Computed values

We ran r²SCAN on hexagonal LiRu₉Pd₂ in No. 187 (spin-orbit: if heavy) and found that its phonon-limited resistivity at 300 K along the best direction is 9.77 μΩ cm, its ratio of the highest to the lowest resistivity by direction is 4.63, its phonon-limited resistivity at 77 K by Ziman's formula in r2SCAN, with any correction for spin-orbit coupling is 1.54 μΩ cm, its rise of the phonon-limited resistivity with temperature at 300 K in r2SCAN, with any correction for spin-orbit coupling is 0.378 % per K, its Drude lifetime of the electrons at 300 K in r2SCAN, with any correction for spin-orbit coupling is 9.1 fs and its plasma energy in r2SCAN, with any correction for spin-orbit coupling is 6.37 eV.
When hexagonal Ti₂NbB₆ in No. 191 is calculated with GGA-PBEsol, the phonon-limited resistivity at 300 K along the best direction is 5.01 μΩ cm, the ratio of the highest to the lowest resistivity by direction is 1.00, the phonon-limited resistivity at 77 K by Ziman's formula is 0.17 μΩ cm, the rise of the phonon-limited resistivity with temperature at 300 K is 0.529 % per K, the Drude lifetime of the electrons at 300 K is 25.6 fs and the plasma energy in PBEsol is 6.17 eV.
When rhombohedral Zr₃B₄N in No. 166 (spin-orbit: if heavy) is calculated with r²SCAN, the phonon-limited resistivity at 300 K along the best direction is 13.23 μΩ cm, the ratio of the highest to the lowest resistivity by direction is 1.05, the phonon-limited resistivity at 77 K by Ziman's formula in r2SCAN, with any correction for spin-orbit coupling is 0.84 μΩ cm, the rise of the phonon-limited resistivity with temperature at 300 K in r2SCAN, with any correction for spin-orbit coupling is 0.479 % per K, the Drude lifetime of the electrons at 300 K in r2SCAN, with any correction for spin-orbit coupling is 14.9 fs and the plasma energy in r2SCAN, with any correction for spin-orbit coupling is 4.90 eV.
We ran GGA-PBEsol on monoclinic BiRe₂O₆ in No. 15 and found that its phonon-limited resistivity at 300 K along the best direction is 26.87 μΩ cm, its ratio of the highest to the lowest resistivity by direction is 9.92, its phonon-limited resistivity at 77 K by Ziman's formula is 2.34 μΩ cm, its rise of the phonon-limited resistivity with temperature at 300 K is 0.491 % per K, its Drude lifetime of the electrons at 300 K is 21.3 fs and its plasma energy in PBEsol is 2.41 eV.
We ran r²SCAN on rhombohedral CaLa₂Si₂S₂ in No. 166 and found that its phonon-limited resistivity at 300 K along the best direction is 20.64 μΩ cm.
We ran r²SCAN on orthorhombic Pd₃Zn₂ in No. 65 (spin-orbit: if heavy) and found that its phonon-limited resistivity at 300 K along the best direction is 7.06 μΩ cm, its ratio of the highest to the lowest resistivity by direction is 1.71, its phonon-limited resistivity at 77 K by Ziman's formula in r2SCAN, with any correction for spin-orbit coupling is 1.85 μΩ cm, its rise of the phonon-limited resistivity with temperature at 300 K in r2SCAN, with any correction for spin-orbit coupling is 0.348 % per K, its Drude lifetime of the electrons at 300 K in r2SCAN, with any correction for spin-orbit coupling is 20.5 fs and its plasma energy in r2SCAN, with any correction for spin-orbit coupling is 5.05 eV.
We ran r²SCAN on TiGeSi in Cmcm and found that its phonon-limited resistivity at 300 K along the best direction is 14.95 μΩ cm.
When rhombohedral Ti₄CN₃ in No. 166 is calculated with r²SCAN, the phonon-limited resistivity at 300 K along the best direction is 17.25 μΩ cm.
We ran GGA-PBEsol on Co7Ni8Ga in I4/mmm and found that its phonon-limited resistivity at 300 K along the best direction is 3.51 μΩ cm, its mean spin polarisation of a current that phonons alone scatter is 92 %, its size of the mean spin polarisation of a current that phonons alone scatter is 92 % and its largest spin polarisation along any direction of a current that phonons alone scatter is 92 %.
When Y5In2O2 in Imma is calculated with r²SCAN, the phonon-limited resistivity at 300 K along the best direction is 71.19 μΩ cm.
We ran GGA-PBEsol on tetragonal Co₂Ni₅Pd in No. 123 and found that its phonon-limited resistivity at 300 K along the best direction is 2.27 μΩ cm, its mean spin polarisation of a current that phonons alone scatter is 90 %, its size of the mean spin polarisation of a current that phonons alone scatter is 90 % and its largest spin polarisation along any direction of a current that phonons alone scatter is 91 %.
When rhombohedral Mg₂BC in No. 160 is calculated with GGA-PBEsol, the phonon-limited resistivity at 300 K along the best direction is 7.29 μΩ cm, the ratio of the highest to the lowest resistivity by direction is 1.39, the phonon-limited resistivity at 77 K by Ziman's formula is 0.58 μΩ cm, the rise of the phonon-limited resistivity with temperature at 300 K is 0.479 % per K, the Drude lifetime of the electrons at 300 K is 10.3 fs and the plasma energy in PBEsol is 7.67 eV.